Calculated properties

At the r²SCAN level, a 2D sheet of FTi [R-3m, #166] (4 monolayers) shows a work function φ of 4.09 eV.
At the r²SCAN+rVV10 level, the (100) facet of FeIrLaSi₂ [I-4m2, #119] (slab thickness = 12.2 Å) (remark: doubtful) shows a surface energy γ of 1.86 J/m2.